* Pd3As [P1]: HSEsol mean density of states in a window of roughly ±0.4 eV centred on EF 0.321 states/eV per atom
* Ge2Si3C3 [Pm], B substituting for C (site 1 of 3), 1 in 12: HSE mean density of states in a window of roughly ±0.4 eV centred on EF 0.085 states/eV per atom
* Cr3Si-type AlMo3: HSE mean density of states in a window of roughly ±0.4 eV centred on EF 0.372 states/eV per atom
* Ti8ZnSb2 [P-1], neutral Ti vacancy (site 2 of 4), 33-atom cell: GGA-PBEsol (remark: doubtful: it relaxed to a cell whose proportions differ from the given one's by over 8%) mean density of states in a window of roughly ±0.4 eV centred on EF 1.168 states/eV per atom
* Ni3PtCo4 [Pmma]: GGA-PBEsol mean density of states in a window of roughly ±0.4 eV centred on EF 1.139 states/eV per atom, near-EF spin polarization -67.29 %, largest local magnetic moment (spin contribution) 1.754 μB
* NbW2C3 [P-6m2], S substituting for C (next to 6 W), 1 in 12: N12 mean density of states in a window of roughly ±0.4 eV centred on EF 0.316 states/eV per atom
* Pt6CrNb [P4/mmm], neutral interstitial hydrogen (H_i), 32-atom simulation cell: N12 mean density of states in a window of roughly ±0.4 eV centred on EF 0.764 states/eV per atom, near-EF spin polarization 54.15 %, total magnetization of the cell 14.73 μB, largest local magnetic moment (spin contribution) 3.153 μB
* NiTi2 [Fd-3m], lutetium-on-titanium substitution (Lu_Ti) (14-fold site), 1 out of 16: r²SCAN mean density of states in a window of roughly ±0.4 eV centred on EF 1.269 states/eV per atom
* Ga3ZnRh4La2 [P-4m2], neutral vacancy on the rhodium sublattice (V_Rh) (site 2 of 3), 30-atom simulation cell: HISS mean density of states in a window of roughly ±0.4 eV centred on EF 0.423 states/eV per atom
* NbTiSc2Ge2 [P-4m2]: WC mean density of states in a window of roughly ±0.4 eV centred on EF 0.771 states/eV per atom
* Al3Cu2NiZr3 [P31m]: HSE mean density of states in a window of roughly ±0.4 eV centred on EF 0.414 states/eV per atom
* InIr2Mg [Fm-3m], neutral vacancy on the indium sublattice (V_In), 32-atom simulation cell: HSE mean density of states in a window of roughly ±0.4 eV centred on EF 0.322 states/eV per atom
* BiBa3O [Pm-3m]: GGA-PBEsol (remark: doubtful) mean density of states in a window of roughly ±0.4 eV centred on EF 0.597 states/eV per atom
* CsCl-type RhIn [Pm-3m]: DFT-LDA mean density of states in a window of roughly ±0.4 eV centred on EF 0.488 states/eV per atom
* Al3W [Pmm2], tantalum-on-tungsten substitution (Ta_W), 1 out of 8: SCAN+rVV10 mean density of states in a window of roughly ±0.4 eV centred on EF 0.318 states/eV per atom
* NiRu3Mo2 [P-6m2]: WC mean density of states in a window of roughly ±0.4 eV centred on EF 1.167 states/eV per atom, largest local magnetic moment (spin contribution) 0.000 μB, near-EF spin polarization -2.53 %
* Pt7ZrGe2 [Fmmm], iron-on-platinum substitution (Fe_Pt) (10-fold site), 1 out of 21: r²SCAN mean density of states in a window of roughly ±0.4 eV centred on EF 0.301 states/eV per atom, near-EF spin polarization -7.82 %, total magnetization of the cell 2.386 μB, largest local magnetic moment (spin contribution) 2.835 μB
* Zr3NbAl12 [P4mm]: rev-vdW-DF2 mean density of states in a window of roughly ±0.4 eV centred on EF 0.303 states/eV per atom
* CoRhCaP2 [I-4m2], neutral cobalt on the rhodium site (Co_Rh), 25-atom simulation cell: HSE mean density of states in a window of roughly ±0.4 eV centred on EF 0.318 states/eV per atom, near-EF spin polarization 13.96 %, total magnetization of the cell 7.654 μB, largest local magnetic moment (spin contribution) 1.480 μB
* MgSc3N [P1]: optB88-vdW mean density of states in a window of roughly ±0.4 eV centred on EF 0.996 states/eV per atom
* Mo2AsS2 [P-1], neutral S-on-As antisite, 30-atom cell: r²SCAN mean density of states in a window of roughly ±0.4 eV centred on EF 0.304 states/eV per atom
* TaMo2ReSe8 [Pmm2]: DFT-LDA mean density of states in a window of roughly ±0.4 eV centred on EF 0.435 states/eV per atom
* ordered MoSe1.5Te0.5 [P-1]: rVV10 mean density of states in a window of roughly ±0.4 eV centred on EF 0.350 states/eV per atom
* Al4Ag [C2/m], silicon-on-aluminum substitution (Si_Al), 1 out of 24: r2SCAN+rVV10+SOC mean density of states in a window of roughly ±0.4 eV centred on EF 0.341 states/eV per atom